DFT results

## aqueous [WO2(C3H3O4)2(H2O)], distorted octahedral, singlet, ligand bound by 3 carboxyl O, protonated at carboxyl O ×2; ligand, in any protonation state: malonate
ωB97M-V/SMD//B3LYP-D4 with no outer waters results
HOMO energy: -10.920 eV
ε_LUMO (orbital may be diffuse): 0.206 eV
solvation energy from a continuum solvent model: -212.1 kJ mol⁻¹
molecular electric dipole moment: 19.04 D

## regular-density glassy SiO2 (structure created by bond switching), one H2O molecule, bottleneck geometry for a single cell: centre to nearest atom of the empty glass 2.4 Å, ring composition 8 Si and 8 O, shortest guest–glass separation H···O 1.85 Å
transition-state theory on r²SCAN+rVV10 results
remark: not checked against measurements; the glass is a bond-switching model; may hold only below about 10^4 Pa; uncertain by an order of magnitude or more; a real film may be far more permeable
cell-specific log10 permeability (mol/(m s Pa), dilute gas, T = 25 °C): -16.1

## a free-standing (111) film of 5 cation layers cut from cubic P-43m ZrO2, with 2 × (O replaced by NH) on each face per 45 Å² cell
LDA on r²SCAN+rVV10 geometries results
remark: not checked against measurements; the film left that phase as it relaxed, and what it became depends on the search
surface excess energy per unit area, averaged over the top and bottom surfaces and referenced to the crystal and free NH3 and H2O at 0 K: 2.036 J/m2
E − E_ref (ref.: bulk monoclinic P21/c with isolated NH3 and H2O at 0 K): 638.5 meV per cation

## CH3O adsorbed on Rh(111), 1.01 nm² of surface per periodic cell
rev-vdW-DF2 results
WF at 7.9 per nm²: 3.99 eV
average QTAIM (Bader) charge per adsorbate at 7.9 nm⁻²: -0.43 e
WF at 8.9 per nm²: 4.00 eV
average QTAIM (Bader) charge per adsorbate at 8.9 nm⁻²: -0.43 e
WF at 9.9 per nm²: 3.79 eV
average QTAIM (Bader) charge per adsorbate at 9.9 nm⁻²: -0.44 e

## ZnInGaO4 [R3m], W on Zn's site, ordered model, charge +4, no free-carrier scattering, 1e20 defects/cm³, 300 K, relaxation-time approximation
HSE06 (partly with r²SCAN force constants) + T-matrix and Boltzmann transport results
remark: the same calculation in r2SCAN missed its lab check on dopants that give free carriers; the defect's scattering is probably a little low; the real, disordered material conducts heat much less well
frequency below which phonons contribute 50% of κ_L: 1.2 THz
phonon mean free path at 50% cumulative thermal conductivity: 380 nm

## gaseous MoCp(allyl), name: (allyl)(cyclopentadienyl)molybdenum
ωB97X-D3(BJ) results
remark: a ground state's spin is unsure
zero-point energy correction: 4.215 eV

## gas-phase dissociation WCl5(OiPr)⁺ → WCl5 + OiPr⁺ (rearranged)
ωB97M-V//ωB97X-D3(BJ) results
remark: not checked against measurements; the ion is at best metastable
E_diss at 0 K: -1.26 eV

## HfZrO4 [#7], interstitial O next to interstitial O, polar orthorhombic phase, Hf and Zr in alternate (001) planes, charge -1, spin 1/2, about C1 symmetry, nucleus: Hf with 8 O at 2.03 to 2.31 Å, 4.31 Å from the atom with the most spin
DD-PBE0 on HSE06 geometries results
remark: this charge is never the stable one; the isotropic part lacks core polarization
¹⁷⁷Hf isotropic hyperfine parameter a_iso: 9.23 MHz
dipolar ¹⁷⁷Hf hyperfine coupling constant T (A∥ = a_iso + 2T): 3.97 MHz

## Al,Gd-codoped polar orthorhombic (Pca2_1) HfO2 with Al on 3.12% and Gd on 3.12% of the cation sites and compensating vacancies on 1.56% of the O sites, cell and ions relaxed to zero stress, single Hf30AlGdO63 SQS cell, single-domain state, 1 along the long axis, 3 along P measured from the fluorite phase
r²SCAN+rVV10 results
remark: not checked against measurements
d33: -2.2 pm/V
d31: -3.5 pm/V
d32: -1.6 pm/V
d15: -2.7 pm/V
d24: 7.7 pm/V
d33,f (clamped film, along c): -3.67 pm/V

## Cl2 on the bare (101) surface of anatase TiO2, molecular adsorption, coverage 0.86 nm⁻²
r²SCAN+rVV10 results
surface distortion energy: 0.02 eV
E_def(adsorbate): 0.00 eV
interaction term of the adsorption energy, with adsorbate and surface in their deformed geometries: -0.47 eV
adsorption energy contribution from nonlocal vdW correlation: -0.20 eV
ΔZPE of adsorption: 0.02 eV
highest adsorbate harmonic frequency: 544 cm-1

## nitrogen transfer from CH3NC(CH3)N* to the Sc/Si-terminated ScSi(010) surface (c < a < b axis convention) to give CH3CNCH3* and N*
r²SCAN+rVV10//rev-vdW-DF2 results
remark: not checked against measurements; the program warned about an electronic state
reaction energy with each species adsorbed separately: 0.68 eV

## P-doped amorphous SiO2 (PSG) with eight Si atoms for every P atom (simulation cell Si32P4O74), reaction Si-O + HBr → Si-Br + H-O of one molecule with one Si-O bond, local environment of one typical 1.62 Å bond before the molecule approaches: 4 O around the attacked Si, 2 Si around the departing O, with a 148° bond angle at the latter
r²SCAN+rVV10 results
remark: the glass is a bond-switching model
QTAIM charge of the attacked Si center: 3.28 e
QTAIM charge of the leaving O atom: -1.64 e